crystal & space group & system & theory & remark & result & expt. \\
\hline
ScAl5N6 & C2/m & (010) surface, 13.2 Å film & r²SCAN & - & average nearest-neighbor distance ⟨d$_{NN}$⟩ 1.970 angstrom; slab thickness between the outermost nuclei 11.73 angstrom; min. internuclear distance 1.940 angstrom & - \\
ordered ZnS$_{0.8}$Se$_{0.2}$ & R3m, no. 160 & - & PBE+D3 & doubtful: it includes the strain energy of another functional's geometry & E$_f$ -0.8 eV per atom & - \\
ordered Hf$_{0.5}$Zr$_{0.5}$O$_2$ (001) surface & P2$_1$/c, no. 14 & 5.4-Å-thick slab & HSE06@PBE & - & calculated direct gap E$_g$,dir 5.234 eV & - \\
NaCl-type thallium monobromide & - & Tl$_{\mathrm{i}}^{×}$ center, 32-atom cell, Br-rich growth conditions & r²SCAN & doubtful: it includes the strain energy of another functional's geometry & E$_{form}$ 3.6 eV & - \\
Cu$_2$LaSi$_2$ (100) surface & I4/mmm, no. 139 & 4.1-Å-thick slab & GGA-PBE & - & work function Φ 3.5 eV & - \\
manganese disulphide & Pa$\bar{3}$, no. 205 & - & LDA & - & spin polarization near the Fermi level -95.95 %; maximum spin magnetic moment on a single atom 1.247 Bohr magnetons & MnS2 (pyrite, Pa-3): ordered moment 5 μB (for Mn) \\
Pt$_3$Ru$_5$ & P$\bar{6}$m2, no. 187 & Au$_{\mathrm{Pt}}$ center (next to 9 Pt and 3 Ru), 8.33% Au doping & r²SCAN & - & DOS within ~0.4 eV of E$_F$ 0.971 states/eV per atom & - \\
AlGaInN$_3$ (001) surface & P2$_1$, no. 4 & 9.8-Å-thick slab & GGA-PBEsol & - & valence band maximum below the vacuum level 6.1 eV & - \\
ordered ThSe$_{0.5}$S$_{2.5}$ & Pm, no. 6 & - & rVV10 & - & E$_f$ -1.6 eV per atom & - \\
Al$_2$CoIr & P4/mmm, no. 123 & - & CHGNet 0.3.0 (machine-learned potential) & - & volume 13 Å3/atom & - \\
LaIrSi3 & I4mm & Sr substituting for La, 1 in 5 & GGA-PBE & - & DOS within ~0.4 eV of E$_F$ 0.310 states/eV per atom & - \\
Ta2O5 & Cmmm & - & HSE06@PBE & - & calculated band gap E$_g$ 3.9 eV & Ta2O5 (phase not stated): band gap 4.0 eV (n-type) \\
HfCu$_2$P$_2$ (0001) surface & P$\bar{3}$m1, no. 164 & 18.3-Å-thick slab & GGA-PBEsol & - & surface energy σ 0.8 J/m² & - \\
CdMgCa$_2$N$_2$I$_2$ & Cmm2, no. 35 & Mg$_{\mathrm{Cd}}^{×}$ center, periodic cell with 32 atoms & GGA-PBEsol & - & average outward breathing displacement of the defect's nearest neighbours -0.174 angstrom; greatest distance moved by any host atom 0.174 angstrom & - \\
Sc$_2$GaInO$_6$ & Cm, no. 8 & - & MACE-MPA-0+D3(BJ) (machine-learned potential) & - & E$_f$ -2.8 eV per atom & - \\
BiSbTe2 & P3m1 & neutral Te-on-Bi antisite (site 1 of 3), 36-atom cell, from the pure elements & PBE+D3(BJ) & doubtful & E$_{form}$ 1.1 eV & - \\
AlGaN2 & P3m1 & (11-20) surface, 4.7 Å film & GGA-PBE & - & EA 3.8 eV & - \\
Ga$_6$P$_5$As & P3m1, no. 156 & As$_{\mathrm{P}}^{×}$ center (site 2 of 5), 36-atom cell, μ$_i$ = μ$_i$(pure element) & GGA-PBE & doubtful: it includes the strain energy of another functional's geometry & E$_{form}$ 0.3 eV & - \\
rock-salt yttrium monoselenide & - & S$_{\mathrm{Se}}$ center, 1 out of 16 & r²SCAN & - & DOS within ~0.4 eV of E$_F$ 0.492 states/eV per atom & - \\
PtSnS$_2$Se$_2$ & P$\bar{3}$m1, no. 164 & V$_{\mathrm{S}}^{×}$ center, periodic cell with 24 atoms & PBE+D3(BJ) & doubtful: the average over energy may be far from the value at the Fermi level itself, and can even change the other way & DOS within ~0.4 eV of E$_F$ 0.143 states/eV per atom & - \\
Ni$_3$MgCa$_2$H$_9$ & P$\bar{3}$m1, no. 164 & - & revPBE & - & volume 9 Å3/atom & - \\
sodium iodide & Fm$\bar{3}$m, no. 225 & - & PW91 & - & calculated largest energy gap near the Fermi level 3.714 eV; calculated energy separation between the highest filled and lowest empty states 3.714 eV & band gap 5.9 eV (300 K, Tl-activated scintillator) \\
Pb5S4Se & C2/m & - & PW91 & doubtful: it includes the strain energy of another functional's geometry & E$_f$ -0.6 eV per atom & - \\
zirconium sulfocarbide MAX phase & P6$_3$/mmc, no. 194 & V$_{\mathrm{C}}^{×}$ center, periodic cell with 32 atoms & GGA-PBEsol & - & average outward breathing displacement of the defect's nearest neighbours 0.074 angstrom; greatest distance moved by any host atom 0.074 angstrom & - \\